Computed values

We ran RPBE on r²SCAN+rVV10 geometries on a polar Pca2_1 Hf0.5Zr0.5O2(001) slab between the (110) faces of two molybdenum electrodes shorted together (8 cation planes thick, ordered alloy, bcc Mo strained to fit the film, abrupt single-domain model, polarization counted from cubic fluorite, with W in place of all the outermost cations and 1 O added for each outermost cation at its top interface, polarized away from the top interface) (remark: not checked against measurements; the film became distorted at an interface) and found that its n-type Schottky barrier shift at the top interface with respect to the stoichiometric case is 0.53 eV.